| formula | symmetry | system | method | remark | result |
|---|---|---|---|---|---|
| L12 Ni3Fe | Pm-3m | - | DFT-PBEsol | doubtful | average band velocity magnitude at EF 3.251 10⁵ m/s |
| Li2Se | Immm | at a (110) biaxial strain of +0.5% | DFT (LDA) | - | calculated max. energy gap near EF 2.791 eV; calculated energy gap between occupied and unoccupied states 2.791 eV |